Simulation summary

Ba4Cd3O4S3 in P63mc (gap: HSE06) was studied in the Bethe-Salpeter equation (on r2SCAN's bands, from HSE06's gap), where its excitation energy of the lowest bright exciton (using the HSE06 band gap) equals 2.89 eV.
MgGe(BO3)2 in P-31c, trigonal (gap: HSE06) was studied in the Bethe-Salpeter equation (on r2SCAN's bands, from HSE06's gap), where its excitation energy of the lowest bright exciton (using the HSE06 band gap) equals 5.37 eV.
RbAuCl2 in I4/mcm, tetragonal (gap: HSE06) was studied in the Bethe-Salpeter equation (on r2SCAN's bands, from HSE06's gap), where its excitation energy of the lowest bright exciton (using the HSE06 band gap) equals 4.02 eV.
PbSO4 in I-42m, tetragonal (gap: HSE06) was studied in the Bethe-Salpeter equation (on r2SCAN's bands, from HSE06's gap), where its excitation energy of the lowest bright exciton (using the HSE06 band gap) equals 5.02 eV.